crystal; system; method; remark; log10 of the equilibrium fractional coverage by the intact molecule, ignoring reactions (250 °C)
amorphous HfO2 with 6.7 OH per nm²; "tetraisopropoxohafnium adsorbed on a full inhibitor layer of bis(dimethylamino)dimethylsilane (bound by SiMe2(NMe2)2 + H* → SiC4H12N* + C2H7N; 1.7 per nm²), 1.19 nm² cell, gas at 10 Pa"; transition-state theory on rev-vdW-DF2//r²SCAN+rVV10; "not checked against measurements; crowded by its periodic images; one patch of a glass that a learned potential made; with estimated vibrations"; -8.5
a-SiO2 (4.1 OH/nm²); "tris(tert-butoxy)(hydroxy)silane adsorbed on a full inhibitor layer of (dimethylamino)trimethylsilane (bound by SiMe3(NMe2) + H* → SiC3H9* + C2H7N; 2.8 per nm²), surface cell area 1.45 nm², p = 10 Pa"; transition-state theory on ωB97M-V//r²SCAN+rVV10; "not checked against measurements; one patch of a glass that a learned potential made; the slab has a lower form; with estimated vibrations"; -8.6